1. Cu3SiSeS3 (Cm): DFT (r2SCAN) spectral width of the hyperbolic regime 0.00 eV, mean imaginary part of the interband dielectric function from 800 to 2500 nm 4.9
2. Ca-Mg-Au-Ga compound Ca2Mg3Au2Ga (Cm): DFT (r2SCAN) spectral width of the hyperbolic regime 0.00 eV, mean imaginary part of the interband dielectric function from 800 to 2500 nm 40
3. Sc-Zr compound ScZr3 (Pmmn): DFT (r2SCAN) spectral width of the hyperbolic regime 0.00 eV, mean imaginary part of the interband dielectric function from 800 to 2500 nm 43
4. Ag10In6Ga (P-31m): DFT (r2SCAN) spectral width of the hyperbolic regime 0.00 eV, mean imaginary part of the interband dielectric function from 800 to 2500 nm 54